Simulation summary

Calculations on a neutral vacancy on the Ni sublattice (site 2 of 2) in CoNi4Si10 [C2/m] (45 atoms per supercell, pure elements as reference) with DFT-r2SCAN yield a defect formation enthalpy ΔHf of 2.81 eV. Calculations on a neutral Sr vacancy in SrBi2ZrO6 [R3] (40-atom cell, from the pure elements) with r2SCAN+D3(BJ) yield a defect formation enthalpy ΔHf of 6.40 eV. Calculations on a neutral vacancy on the Cu sublattice in ZrAuCu4 [F-43m] (24 atoms per supercell, pure elements as reference) with r2SCAN+SOC yield a defect formation enthalpy ΔHf of 0.96 eV. Calculations on a neutral Ag-on-Al antisite (next to 3 Ag and 9 Al) in Ag3Al5 [P2/m] (32-atom cell, Ag-rich) with DFT (LDA) (remark: doubtful: it includes the strain energy of another functional's geometry) yield a defect formation enthalpy ΔHf of -0.09 eV. With DFT-PBEsol, we obtain for a neutral Zn-on-Pd antisite in Ti2PdCu2Zn2 [R-3m] (28 atoms per supercell, pure elements as reference) a defect formation enthalpy ΔHf of 0.72 eV. Calculations on a neutral vacancy on the O sublattice (site 2 of 4) in La3CuO6 [Cmc21] (40 atoms per supercell, pure elements as reference) with MACE-MPA-0 (machine-learned potential) yield a defect formation enthalpy ΔHf of 0.66 eV. With DFT-PBEsol, we obtain for a neutral O interstitial in Y3Sc2In2N7 [Imm2] (28-atom cell, from the pure elements) a defect formation enthalpy ΔHf of -0.13 eV. Calculations on a neutral Sc-on-Sb antisite (site 3 of 3) in ScSb3Se6 [P1] (30 atoms per supercell, pure elements as reference) with optB86b-vdW (remark: doubtful: it includes the strain energy of another functional's geometry) yield a defect formation enthalpy ΔHf of -3.49 eV. With DFT-HSE06, we obtain for a neutral vacancy on the Mg sublattice (site 3 of 3) in Mg3YPd4 [P4/mmm] (32 atoms per supercell, pure elements as reference) (remark: doubtful: it includes the strain energy of another functional's geometry) a defect formation enthalpy ΔHf of 2.62 eV. Calculations on a neutral Ge vacancy in Ti2Pd9Ge [P4/mmm] (48-atom cell, from the pure elements) with BEEF-vdW (remark: doubtful: it includes the strain energy of another functional's geometry) yield a defect formation enthalpy ΔHf of 1.61 eV. Calculations on a neutral Ta-on-W antisite in TaWRu6 [P4/mmm] (32 atoms per supercell, pure elements as reference) with DFT-HSE06 (remark: doubtful: it includes the strain energy of another functional's geometry) yield a defect formation enthalpy ΔHf of -0.87 eV. With DFT-HSE06, we obtain for a neutral Te-on-Cd antisite (site 4 of 4) in CdZnTe2 [R3m] (48-atom cell, from the pure elements) (remark: doubtful: it includes the strain energy of another functional's geometry) a defect formation enthalpy ΔHf of 2.84 eV. Calculations on a neutral Li interstitial in KAuO2 [Cmcm] (48-atom cell, from the pure elements) with DFT-PBEsol yield a defect formation enthalpy ΔHf of -0.76 eV. With DFT-PBEsol, we obtain for a neutral Ta vacancy in TaO2F [Imma] (32-atom cell, from the pure elements) (remark: doubtful: the cell isn't fully relaxed) a defect formation enthalpy ΔHf of 15.44 eV. Calculations on a neutral vacancy on the Rb sublattice in Rb2MgCdF6 [Fm-3m] (30 atoms per supercell, pure elements as reference) with SevenNet-0 (machine-learned potential) yield a defect formation enthalpy ΔHf of 5.22 eV. With MACE-MPA-0 (machine-learned potential), we obtain for a neutral native Ge interstitial in zirconium monogermanide [Cmcm] (24-atom simulation cell, Zr-rich chemical potentials) a defect formation enthalpy ΔHf of 6.03 eV. With DFT (LDA), we obtain for a neutral Mg-on-Pt antisite (site 1 of 3) in Mg4Pt5Al [P4/mmm] (40 atoms per supercell, pure elements as reference) (remark: doubtful: it includes the strain energy of another functional's geometry) a defect formation enthalpy ΔHf of 1.38 eV. With DFT-HSE06, we obtain for a neutral Rh vacancy (10-fold site) in Rh5Sn7 [I4mm] (36-atom cell, Sn-rich) (remark: doubtful: it includes the strain energy of another functional's geometry) a defect formation enthalpy ΔHf of 0.59 eV. Calculations on a neutral He interstitial in Ba2Ti2O5 [P4/mmm] (36 atoms per supercell, pure elements as reference) with MACE-MPA-0 (machine-learned potential) yield a defect formation enthalpy ΔHf of 0.21 eV. Calculations on a neutral vacancy on the Sb sublattice in GaAl2PSb2 [Cm] (30 atoms per supercell, pure elements as reference) with DFT-HSE06 (remark: doubtful: it includes the strain energy of another functional's geometry) yield a defect formation enthalpy ΔHf of 3.61 eV. Calculations on a neutral vacancy on the Ca sublattice in Ca2CuGa3Al4 [P-4m2] (30 atoms per supercell, pure elements as reference) with PET-MAD-S 1.6 (machine-learned potential) yield a defect formation enthalpy ΔHf of 2.69 eV. Calculations on a neutral S vacancy (next to 3 Cd and 1 Zn) in CdZn3S3Se [P3m1] (32-atom cell, from the pure elements) with DFT-r2SCAN yield a defect formation enthalpy ΔHf of 2.46 eV. With DFT-HSE06, we obtain for a neutral Te vacancy in ScTe [P4/nmm] (32-atom cell, Sc-rich) (remark: doubtful: it includes the strain energy of another functional's geometry) a defect formation enthalpy ΔHf of 0.94 eV. With DFT-HSE06, we obtain for a neutral Al interstitial in Ga2AlN3 [P31m] (36-atom cell, from the pure elements) (remark: doubtful: it includes the strain energy of another functional's geometry) a defect formation enthalpy ΔHf of 8.86 eV. With PET-OMAD-S (machine-learned potential), we obtain for a neutral vacancy on the Au sublattice (12-fold site) in Au7AgSn2Sb2 [C2/m] (24 atoms per supercell, pure elements as reference) a defect formation enthalpy ΔHf of 0.90 eV. Calculations on a neutral Ge vacancy in YGaGe [P3m1] (24-atom cell, from the pure elements) with optB88-vdW (remark: doubtful: it includes the strain energy of another functional's geometry) yield a defect formation enthalpy ΔHf of 0.35 eV. With DFT-PBEsol, we obtain for a neutral vacancy on the Se sublattice (site 6 of 7) in MgZn6Se7 [R3m] (42 atoms per supercell, pure elements as reference) a defect formation enthalpy ΔHf of 3.50 eV. With r2SCAN+SOC, we obtain for a neutral Ti-on-Pd antisite (site 3 of 5) in ZrTiPd14 [P4/mmm] (32-atom cell, from the pure elements) (remark: doubtful: it includes the strain energy of another functional's geometry) a defect formation enthalpy ΔHf of -2.26 eV. With DFT (LDA), we obtain for a neutral vacancy on the Hg sublattice in Ca2HgI4 [R-3m] (28 atoms per supercell, pure elements as reference) (remark: doubtful: it includes the strain energy of another functional's geometry) a defect formation enthalpy ΔHf of -0.38 eV. Calculations on a neutral vacancy on the N sublattice (site 2 of 2) in Sc5GaN6 [C2/m] (36 atoms per supercell, pure elements as reference) with DFT-r2SCAN yield a defect formation enthalpy ΔHf of 3.65 eV. Calculations on a neutral Zn-on-Ga antisite (site 1 of 3) in Ca2Cu3ZnGa4 [P-4m2] (30 atoms per supercell, pure elements as reference) with r2SCAN+D3(BJ) (remark: doubtful: it includes the strain energy of another functional's geometry) yield a defect formation enthalpy ΔHf of 0.42 eV. With DFT-PBEsol, we obtain for a neutral vacancy on the In sublattice (site 3 of 5) in Mg3AgIn12 [P4/mmm] (32 atoms per supercell, pure elements as reference) a defect formation enthalpy ΔHf of 0.54 eV.